DFT results

formula	system	theory	remark	result
solid W(C5H5)(CF3)(CO)3 (CF3 has SMILES F[C-](F)F)	molecular crystal, space group P1, 1 formula unit per primitive cell, hypothetical packing copied from the Mo analogue	PBE0-D4//rev-vdW-DF2	the same calculation in rev-vdW-DF2 missed its lab check on differences between like compounds; melting and decomposition are ignored; this method overstates metal-organics' vapor pressures, on average over tenfold	log10 of the vapor pressure in Pa at 25 °C 0.3; log10 of the vapor pressure in Pa at 50 °C 1.5; log10 of the vapor pressure in Pa at 100 °C 3.3; log10 of the vapor pressure in Pa at 150 °C 4.8; temperature for a sublimation pressure of 1 Torr 339 K
solid Pb(Me)4	molecular crystal, space group Pa-3, 8 formula units per primitive cell	r2SCAN-D4//rev-vdW-DF2	the same calculation in rev-vdW-DF2 missed its lab check on differences between like compounds; melting and decomposition are ignored; this method overstates metal-organics' vapor pressures, on average over tenfold; the crystal has an imaginary mode	log10 of the vapor pressure in Pa at -125 °C -2.0; log10 of the vapor pressure in Pa at -75 °C 2.2; log10 of the vapor pressure in Pa at -25 °C 4.7; log10 of the vapor pressure in Pa at 25 °C 6.3; temperature for a sublimation pressure of 1 Torr 197 K
solid Zr2(thd)2(OiPr)6	molecular crystal, space group P-1, 1 formula unit per primitive cell, an ordered model of a disordered crystal	rev-vdW-DF2	this method missed its lab check on differences between like compounds; melting and decomposition are ignored; this method overstates metal-organics' vapor pressures, on average over tenfold; a very soft mode may overstate the entropy and pressure; this functional's sublimation energies depend on the pseudopotentials	log10 of the vapor pressure in Pa at 25 °C -10.7; log10 of the vapor pressure in Pa at 150 °C -0.8; log10 of the vapor pressure in Pa at 200 °C 1.7; log10 of the vapor pressure in Pa at 250 °C 3.7; temperature for a sublimation pressure of 1 Torr 483 K